Calculated properties

We ran DD-PBE0 on HSE06 geometries on Ga on Si's site next to N on O's site in alpha-quartz SiO2 (P3221) (charge 0, spin 1, about C1 symmetry, nucleus: O with 2 Si at 1.59 to 1.62 Å, 2.67 Å from the atom with the most spin) and found that its isotropic ¹⁷O HFCC is -1.44 MHz, its ¹⁷O axial hyperfine parameter b with A∥ = a + 2b is -2.70 MHz, its oxygen-17 quadrupole coupling constant (QCC) is -5.38 MHz and its atomic spin population (Voronoi partitioning) is 0.030 electrons.

We ran PBEsol on HSE06 geometries on the (O_i + O_i) complex in monoclinic HfO2 (charge +1, spin 1/2, about C1 symmetry, nucleus: O with 3 Hf at 2.07 to 2.13 Å and 1 O at 2.20 Å, 2.2 Å from the atom with the most spin) and found that its isotropic ¹⁷O HFCC is -22.4 MHz, its ¹⁷O axial hyperfine parameter b with A∥ = a + 2b is -30.3 MHz, its oxygen-17 quadrupole coupling constant (QCC) is -1.88 MHz and its atomic spin population (Voronoi partitioning) is 0.189 electrons.